* cubic K2NaAs (potassium sodium arsenide) (space group No. 216): GGA-PBEsol lowest optical phonon frequency at Γ (imaginary shown as negative) 82.44 cm-1, birefringence (ne − no) 0.000
* Sr2Mg2Ag2Si3Ge (space group C2): rev-vdW-DF2 (remark: doubtful: it includes the strain energy of another functional's geometry) formation energy from the elements -0.4 eV per atom
* chalcopyrite magnesium silicon arsenide, (001) biaxial strain, ε = +3%: GGA-PBEsol cell volume per atom 23 A^3/atom
* tetragonal As4BeGe2Zn (space group No. 82), -1% [110] uniaxial strain: SevenNet-l3i5+D3(BJ) (machine-learned potential) strain energy Es 0.482 meV/atom, uniaxial stress (tension positive) -0.740 GPa
* trigonal Cd3HgBe2Te6 (cadmium mercury beryllium telluride) (space group No. 156): GGA-PBEsol me* 0.07 m_e
* trigonal BeCd3SeTe3 (space group No. 156): PET-OMAD-S+D3(BJ) (machine-learned potential) cell volume per atom 28 A^3/atom
* cubic intermetallic Ca4Fe (space group No. 221): r²SCAN lowest optical phonon frequency at Γ (imaginary shown as negative) 54.08 cm-1
* orthorhombic intermetallic NiCo3 (space group No. 47): r²SCAN density of states within about 0.2 eV of the Fermi energy 0.908 states/eV per atom, ⟨vF⟩ 3.389 10⁵ m/s, spin polarization around the Fermi energy -72.14 %, max. atomic spin moment ms 1.977 μ_B
* trigonal ordered Ge0.25Si0.75 (space group No. 156), under biaxial strain of +2.4% in the (0001) plane, other dimensions fixed: ωB97X calculated electronic band gap 5.2 eV
* Pb2CaSbBr2Cl (space group P4/mmm): rev-vdW-DF2 cell volume per atom 35 A^3/atom
* monoclinic AsRuSe (space group No. 14), keeping the FeAsSe lattice: HSE calculated electronic band gap 1.4 eV
* monoclinic Sr3Al2As4 (strontium aluminum arsenide) (space group No. 15), (100) biaxial strain, ε = -0.75%: GGA-PBEsol (remark: doubtful) total (electronic + ionic) dielectric constant 17
* monoclinic Ag2In2S3Se (space group No. 5): MS0 me* 0.11 m_e
* tetragonal intermetallic VNi6In (space group No. 123): r²SCAN (remark: doubtful) room-temperature resistivity 16 uOhm cm
* tetragonal SrAgPdGe2 (strontium silver palladium germanide) (space group No. 119): PET-MAD-S 1.6 (machine-learned potential) cell volume per atom 20 A^3/atom
* triclinic Cr3S3Se3V (space group No. 1): evGW0@r2SCAN (remark: not the ground state) calculated electronic band gap 0.9 eV
* Zr3NiO (space group Cmcm), -1% biaxial strain in the (001) plane: optB88-vdW density of states within about 0.2 eV of the Fermi energy 0.676 states/eV per atom
* Pt2Se3S (space group P2/m): r2SCAN+D3(BJ) largest normal-mode wavenumber at the simulation cell's Brillouin-zone center 326.5 cm-1, alloy formation enthalpy from the R-3m parent compounds PtS2 and PtSe2 4.402 meV/atom
* orthorhombic calcium hafnate (space group No. 63): mBEEF cell volume per atom 12 A^3/atom
* Cu2GaAlO2Se2 (space group C2): MACE-MPA-0 (machine-learned potential) lowest optical phonon frequency at Γ (imaginary shown as negative) -77.46 cm-1
* Mg2Cd2Se3Te (space group Cm): GGA-PBEsol lowest optical phonon frequency at Γ (imaginary shown as negative) 42.74 cm-1
* cubic hafnium disulfide (space group No. 227): DFT-LDA cell volume per atom 21 A^3/atom
* tetragonal Mg2ZrAu4Ge (magnesium zirconium gold germanide) (space group No. 123), keeping the Mg2ZrRh4Ge lattice: OFR2 density of states within about 0.2 eV of the Fermi energy 0.401 states/eV per atom
* cubic Ca2GeO6Si (space group No. 225), keeping the Sr2SiGeO6 lattice: DFT-LDA birefringence (ne − no) 0.000